formula  space group  system  method  remark  result  measured
β-GeTe  -  -  DFT-LDA  doubtful: it includes the strain energy of another functional's geometry  ΔHf -0.08 eV per atom  GeTe (R3m): formation enthalpy -33.5 kJ/mol, or -0.174 eV/atom
rutile VO2  -  under uniaxial strain of -3.6% in the [001] direction, other dimensions fixed  DFT (PBE)  -  density of states within about 0.2 eV of the Fermi energy 0.512 states/eV per atom; spin polarization near the Fermi level 73.18 %; largest atomic spin magnetic moment 0.979 μB; E(ε) − E(0) 19.26 meV atom⁻¹; longitudinal stress in uniaxial tension (+) or compression (−) -16.43 GPa  -
wurtzite SiGe  P63mc, no. 186  -1.5% axial strain in the [11-20] direction  vdW-DF-C09  -  theoretical band-gap energy 0.35 eV  Si0.5Ge0.5 (alloy, amorphous): optical gap 1.43 eV (film, hydrogenated a-Si,Ge:H, about 50 at.% Ge, magnetron sputtered, Tauc plot)
PbGeO3  Cm, no. 8  under uniaxial strain of +2% in the [100] direction, other dimensions fixed  DFT (PBEsol)  doubtful: the gap is so narrow that the bands may be crossed or inverted  theoretical lowest direct band-gap energy E_dir 0.703 eV  -
Hf3ZrO8  I-42m, no. 121  -  MACE-MPA-0 (machine-learned potential)  -  average volume per atom 11.4 Å³/atom  -
Al2SeS  -  2D sheet  DFT (PBEsol)  doubtful  E_vac − E_VBM 6.09 eV  -
Rb4MgMn3F12  Im-3m  -  PBE+U  -  average volume per atom 15.5 Å³/atom  -
ScGaSi2O7  C2, no. 5  -  r2SCAN meta-GGA  -  ΔHf -2.99 eV per atom  -
K2CaZnF6  P4/mmm, no. 123  -  PET-MAD-S 1.6 (machine-learned potential)  -  lowest optical phonon frequency at Γ (imaginary shown as negative) -51.67 1/cm  -
clinopyroxene MgGeO3  C2/c, no. 15  -  DFT (PBEsol)  doubtful  ⟨dNN⟩ 1.805 angstrom  -
Zr2N2S  P63/mmc, no. 194  sheared by +0.75% between the [1-100] and [11-20] axes  PET-MAD-S 1.6 (machine-learned potential)  -  E(ε) − E(0) 0.096 meV atom⁻¹; σ_shear 0.320 GPa  -
SnSi6C7  R3m  -  LAK  -  hole effective mass (harmonic mean over directions) 0.634 m₀  -